Simulation summary

MgTi₂O₂(PO₄)₂ (#14), magnesium monovacancy
functional: HSE06
(3+/4+) thermodynamic transition level above the valence band edge: 0.64 eV
(3+/4+) thermodynamic transition level below the conduction band edge: 4.42 eV
(2+/3+) thermodynamic transition level above the valence band edge: 0.76 eV
(2+/3+) thermodynamic transition level below the conduction band edge: 4.30 eV
(+/2+) thermodynamic transition level above the valence band edge: 0.89 eV
(+/2+) thermodynamic transition level below the conduction band edge: 4.17 eV

Sc₃In₃ZrSe₈ (#166), fluorine atom occupying a selenium lattice site, Wyckoff 6c, x = 0, y = 0, z = 0.23
functional: HSE06
(0/+) thermodynamic transition level above the valence band edge: 0.28 eV
(0/+) thermodynamic transition level below the conduction band edge: 0.01 eV

B3 zinc monoxide, indium atom occupying a zinc lattice site
functional: r2SCAN with HSE06 band edges
remark: further charges may be stable
(0/+) thermodynamic transition level above the valence band edge: 2.37 eV
(0/+) thermodynamic transition level below the conduction band edge: 0.03 eV
measured: ZnO (P63mc): defect level below the conduction band 63 meV (for In, donor), defect level below the conduction band 63 meV, or 0.063 eV (for In, donor, Zn site)

magnesium metaphosphate (#15), carbon atom occupying an oxygen lattice site, 8f (0.08, 0.11, 0.15)
functional: HSE06
(+/2+) thermodynamic transition level above the valence band edge: 1.52 eV
(+/2+) thermodynamic transition level below the conduction band edge: 6.22 eV
(0/+) thermodynamic transition level above the valence band edge: 2.25 eV
(0/+) thermodynamic transition level below the conduction band edge: 5.49 eV
(-/0) thermodynamic transition level above the valence band edge: 4.03 eV
(-/0) thermodynamic transition level below the conduction band edge: 3.71 eV